PbSiGe6C2 (Pmm2), 2 + 2 superlattice by DFT-PBEsol → volume per atom 18 Å^3/atom
orthorhombic YNi2SiGe (Pma2, No. 28), m/n superlattice, m = 2, n = 2 by DFT-HSE06 → mean density of states in a window of roughly ±0.4 eV centred on EF 0.358 states/eV per atom
tetragonal YSc2Pd3 (P4/mmm, No. 123) by r2SCAN-L → volume per atom 19 Å^3/atom
tetragonal MgP2 (I4_122, No. 98) by DFT-r2SCAN → harmonic mean of the directional hole effective masses 0.359 mₑ, GH 25.13 GPa, Young's modulus (Voigt–Reuss–Hill average) 64.64 GPa, elastic stiffness c11 62.16 GPa, elastic stiffness c12 45.47 GPa, elastic stiffness c13 34.14 GPa
hexagonal SnCdTe2 (P6_3mc, No. 186) by rev-vdW-DF2 → enthalpy of formation -0.2 eV per atom
CaMgSbI, 2D slab, bilayer, 180° twist, I on top of Ca by HSE06+D3 → calculated bandgap 2.1 eV
orthorhombic Zn4TeSSe2 (P222_1, No. 17), m/n superlattice, m = 2, n = 2 by DFT-PBEsol → enthalpy of formation -0.6 eV per atom
rhombohedral NaLiPbGeBr6 (R3, No. 146) by DFT-HSE06 → ρ 3.977 g/cc, average nearest-neighbor distance 2.630 Å, lattice parameter a 7.403 Å, c-axis length 20.82 Å, average bond length from Br to its 4 closest atoms 2.997 Å
tetragonal YbPdPtPb (P4/mmm, No. 123), m/n superlattice, m = 2, n = 2 by TASK → reflectivity at 589 nm 69.27 %, refractive index at 589 nm 2.015, extinction coefficient at 589 nm 4.140, refractive index at 193 nm 1.190, extinction coefficient at 193 nm 1.756
monoclinic CdSSe2 (C2/m, No. 12) by rVV10 → mean density of states in a window of roughly ±0.4 eV centred on EF 0.132 states/eV per atom
tetragonal B2AsP (P-4m2, No. 115), m/n superlattice, m = 2, n = 2 by GFN1-xTB (tight binding) → calculated bandgap 1.6 eV
InAu2Sb (Amm2) by DFT-HSE06 (remark: doubtful: it includes the strain energy of another functional's geometry) → enthalpy of formation -0.1 eV per atom
tetragonal Ta8MnFeP2 (P422, No. 89), m/n superlattice, m = 1, n = 1 by DFT-r2SCAN → calculated bandgap 0.0 eV
hexagonal RbZnP (P6_3/mmc, No. 194) by rMS-RPBEl → harmonic mean of the directional hole effective masses 0.195 mₑ
rhombohedral MgZnC (R-3m, No. 166), m/n superlattice, m = 4, n = 4 by SevenNet-l3i5 (machine-learned potential) → enthalpy of formation 0.3 eV per atom
trigonal In2AlGaN3As (P3m1, No. 156), m/n superlattice, m = 1, n = 1 by DFT (LDA) → mean density of states in a window of roughly ±0.4 eV centred on EF 0.079 states/eV per atom